| Crystal | Case | Functional | Remark | Quadrupole coupling C_Q of ⁷¹Ga [MHz] |
|---|---|---|---|---|
| glassy Ga2O3 | Ga atom (bonded to 5 O at 1.87 to 1.96 Å) (the lower in coupling of 2 such), pristine structure from quench run 3 | LAK on r2SCAN geometries | such values missed their lab check; a learned potential made the glass | -11.6 |
| low-density a-InGaZnO4 model with ρ = 5.24 g·cm⁻³ | Ga atom (bonded to 4 O at 1.82 to 1.91 Å), pristine structure from quench run 1 | LAK on r2SCAN geometries | such values missed their lab check; a learned potential made the glass | 20.7 |
| amorphous phase of In-Ga-Zn-O with 4:2:3 cation stoichiometry | Ga atom (bonded to 5 O at 1.84 to 2.10 Å), pristine structure from quench run 2 | HSE06 on r2SCAN geometries | such values missed their lab check; a learned potential made the glass | 13.7 |